Pb4Sn2Te3Se3 (C2/m)
functional: PET-OMat-S (machine-learned potential)
heat of formation: -0.43 eV atom⁻¹

Gd3YCd12 (P-6m2)
functional: PET-OMat-S (machine-learned potential)
heat of formation: -0.30 eV atom⁻¹

Zr2Ru3PdSi2Ge (Amm2)
functional: vdW-DF2
remark: doubtful: it includes the strain energy of another functional's geometry
heat of formation: -0.41 eV atom⁻¹

Ba6Bi3N2 (I4/mmm)
functional: GGA-PBEsol
heat of formation: -0.67 eV atom⁻¹